Calculated properties

formula & symmetry & method & result \\
\hline
LaAg2Al & P63/mmc, hexagonal & DFT (r2SCAN) & unscreened free-carrier plasma energy ħω_p 4.30 eV; smallest principal Drude plasma energy ħω_p 2.60 eV; lowest plasmon energy ħω_pl 10.47 eV; localised surface plasmon Q factor (−ε_1/ε_2) for 633 nm light 0.20; solar absorptance of an opaque sample 40 %; visible light transmittance of a 10 nm film 33 % \\
Ti6In2H & Fm-3m, cubic & DFT (r2SCAN) & unscreened free-carrier plasma energy ħω_p 2.30 eV; lowest plasmon energy ħω_pl 6.41 eV; localised surface plasmon Q factor (−ε_1/ε_2) for 633 nm light 0.09; solar absorptance of an opaque sample 41 %; visible light transmittance of a 10 nm film 25 %; average interband ε₂ between 800 and 2500 nm 43 \\
SrMg2Pt3 & P6/mmm, hexagonal & DFT (r2SCAN) & unscreened free-carrier plasma energy ħω_p 5.39 eV; smallest principal Drude plasma energy ħω_p 4.37 eV; lowest plasmon energy ħω_pl 2.26 eV; photon-energy span of the clear window above the plasmon 0.00 eV; localised surface plasmon Q factor (−ε_1/ε_2) for 633 nm light 0.59; solar absorptance of an opaque sample 34 % \\
LaAgAl & P-62m, hexagonal & DFT (r2SCAN) & unscreened free-carrier plasma energy ħω_p 2.45 eV; smallest principal Drude plasma energy ħω_p 2.03 eV; lowest plasmon energy ħω_pl 12.52 eV; localised surface plasmon Q factor (−ε_1/ε_2) for 633 nm light 0.12; solar absorptance of an opaque sample 40 %; visible light transmittance of a 10 nm film 22 % \\
La3Ir3Ga & Cmcm, orthorhombic & DFT (r2SCAN) & unscreened free-carrier plasma energy ħω_p 2.77 eV; smallest principal Drude plasma energy ħω_p 1.77 eV; lowest plasmon energy ħω_pl 12.25 eV; solar absorptance of an opaque sample 43 %; visible light transmittance of a 10 nm film 26 %; energy width ΔE of the hyperbolic window 0.00 eV \\
LaAu4In3 & R-3m & DFT (r2SCAN) & unscreened free-carrier plasma energy ħω_p 5.27 eV; smallest principal Drude plasma energy ħω_p 3.67 eV; lowest plasmon energy ħω_pl 11.68 eV; localised surface plasmon Q factor (−ε_1/ε_2) for 633 nm light 0.37; solar absorptance of an opaque sample 31 %; visible light transmittance of a 10 nm film 17 % \\
LiRuAs & P4/nmm, tetragonal & DFT (r2SCAN) & unscreened free-carrier plasma energy ħω_p 3.15 eV; smallest principal Drude plasma energy ħω_p 1.02 eV; lowest plasmon energy ħω_pl 20.06 eV; solar absorptance of an opaque sample 56 %; visible light transmittance of a 10 nm film 21 %; energy width ΔE of the hyperbolic window 0.21 eV \\
Sr2PdPt2 & Immm & DFT (r2SCAN) & unscreened free-carrier plasma energy ħω_p 3.35 eV; smallest principal Drude plasma energy ħω_p 2.48 eV; solar absorptance of an opaque sample 51 %; visible light transmittance of a 10 nm film 41 %; energy width ΔE of the hyperbolic window 0.00 eV; average interband ε₂ between 800 and 2500 nm 24 \\
Ag5SbS6 & C2/m, monoclinic & DFT (r2SCAN) & unscreened free-carrier plasma energy ħω_p 2.14 eV; smallest principal Drude plasma energy ħω_p 1.87 eV; lowest plasmon energy ħω_pl 17.14 eV; solar absorptance of an opaque sample 58 %; visible light transmittance of a 10 nm film 66 %; energy width ΔE of the hyperbolic window 0.00 eV \\
Mg6Ag5Ga & Cmmm, orthorhombic & DFT (r2SCAN) & unscreened free-carrier plasma energy ħω_p 6.87 eV; smallest principal Drude plasma energy ħω_p 6.48 eV; lowest plasmon energy ħω_pl 8.96 eV; localised surface plasmon Q factor (−ε_1/ε_2) for 633 nm light 1.3; solar absorptance of an opaque sample 18 %; visible light transmittance of a 10 nm film 21 % \\
Ru5IrGa6 & Immm, orthorhombic & DFT (r2SCAN) & unscreened free-carrier plasma energy ħω_p 6.47 eV; smallest principal Drude plasma energy ħω_p 6.16 eV; lowest plasmon energy ħω_pl 19.74 eV; solar absorptance of an opaque sample 38 %; visible light transmittance of a 10 nm film 44 %; energy width ΔE of the hyperbolic window 0.00 eV \\
Dy4NiGa12 & Im-3m, cubic & DFT (r2SCAN) & unscreened free-carrier plasma energy ħω_p 3.51 eV; lowest plasmon energy ħω_pl 14.49 eV; localised surface plasmon Q factor (−ε_1/ε_2) for 633 nm light 0.14; solar absorptance of an opaque sample 32 %; visible light transmittance of a 10 nm film 13 %; average interband ε₂ between 800 and 2500 nm 63 \\